Computed values

According to r²SCAN ΔSCF on HSE06 geometries, a Si atom (bonded to 4 O at 1.58 to 1.80 Å; 2.6 Å from the defect's centre; 3.8 Å into the amorphous SiO2 from the interface) at an O vacancy (charge +2; 5.4 Å into the amorphous SiO2 from the interface) in a stack of SiO₂ on (11̄00) 4H-SiC (remark: atoms' shifts narrowly missed their lab check; one small model of the interface; the frozen core made Si's shifts 12% too large in test molecules; includes this model's interface dipole) has a Si 2p XPS chemical shift from the mean binding energy in the defect-free 4H-SiC interior of 4.84 eV.